Calculated properties

compound, symmetry, case, theory, remark, result
CaLa2HfO6, P21/c, -, LDA, -, formation energy -3.83 eV per atom
Si1 Ta1, "Cmmm, #65", -, PBEsol, -, bulk modulus 193 GPa
Bi1 Ga1 In2 Li4, "R-3m, #166", -, MACE-MPA-0 (machine-learned potential), -, shear modulus (Hill average) 12.02 GPa; Young's modulus (Hill average) 31.50 GPa; elastic constant C11 52.71 GPa; elastic constant C12 18.03 GPa; elastic constant C13 12.35 GPa; elastic constant C33 57.66 GPa
perovskite-type Sc₃BIn, -, -, PET-MAD-S 1.6 (machine-learned potential), -, lowest optical phonon at the zone centre (negative if imaginary) 119.4 cm⁻¹
Ge7Si, P3m1, -, PBEsol, -, formation energy 0.02 eV per atom
Co1 Cu1 Ti6, "P-6m2, #187", -, PBEsol, -, magnetic moment 0.00 μB per atom
ordered TiSi₀.₆₂₅Ge₀.₃₇₅, "P2/m, #10", +1.5% biaxial strain in the (001) plane, PBEsol, -, calculated band gap 0.00 eV
Cr1 Nb1 O4, "Cmmm, #65", -, PET-OMat-S (machine-learned potential), -, volume 11.4 Å³ per atom
ordered CdSe₀.₇₅Te₀.₂₅, "P3m1, #156", "+3% uniaxial strain along [0001], other dimensions held", PET-OMat-S+D3(BJ) (machine-learned potential), -, lowest optical phonon at the zone centre (negative if imaginary) 26.40 cm⁻¹
Ba1 Ca1 O1 S1, "R3m, #160", -, PBE, -, static dielectric constant 22.4
Ca1 Lu1 Na3 Se4, "P-43m, #215", -, PBEsol, -, electron effective mass 0.31 electron masses
NaCl-type InAs, -, +1.6% uniaxial strain along [110], GFN1-xTB (tight binding), -, "energy relative to the unstrained cell -0.397 meV/atom; uniaxial stress, positive in tension -0.228 GPa"
Fe2 Ni5 Pt1, "P4/mmm, #123", -, SevenNet-l3i5 (machine-learned potential), -, shear modulus (Hill average) 68.92 GPa; Young's modulus (Hill average) 183.3 GPa; elastic constant C11 279.8 GPa; elastic constant C12 95.60 GPa; elastic constant C13 153.4 GPa; elastic constant C33 261.1 GPa
rhombohedral BaTiO₃, "R3m, #160", "+3% biaxial strain in the (0001) plane, other dimensions held", rigid-ion Morse (force field), doubtful, "energy relative to the unstrained cell 27.23 meV/atom; mean in-plane stress, positive in tension 10.56 GPa"
ordered W₀.₇₅Mo₀.₂₅O₃, "Pmm2, #25", "+1.5% biaxial strain in the (100) plane, other dimensions held", PBEsol, doubtful, electron effective mass 0.23 electron masses
ordered Mg₀.₅Zn₀.₅Se, "R3m, #160", at 0.5 GPa, PBEsol, -, volume 24.0 Å³ per atom
In3 Ni6 Tm2, "R-3c, #167", -, PBE, -, lattice constant a 7.190 Å; lattice constant c 24.38 Å
B4 N3 P1, "P-6m2, #187", -, r²SCAN+D3(BJ), -, volume 10.7 Å³ per atom
C7 Ge5, "P3m1, #156", -, GFN1-xTB (tight binding), without LO-TO splitting, highest zone-center phonon 1161 cm⁻¹
Ir1 Mn6 Pd1, "P-6m2, #187", -, PW91, doubtful, density of states within about 0.2 eV of the Fermi level 0.757 states/eV per atom
Au3 Sn1, "Fm-3m, #225", -, TPSS, -, density of states within about 0.2 eV of the Fermi level 0.201 states/eV per atom
Ga4 Mo1, "Immm, #71", -, PBEsol, -, volume 16.8 Å³ per atom
B2 CoFe, -, -, PBE, -, formation energy -0.07 eV per atom
N5 V4 Zr1, "Immm, #71", -1.2% uniaxial strain along [100], r²SCAN, -, calculated band gap 0.00 eV